Simulation summary

Crystal; Symmetry; Method; Atomic volume [Å³ per atom]
ScOs₂As; Fm3̄m, no. 225; r2SCAN+rVV10; 14.8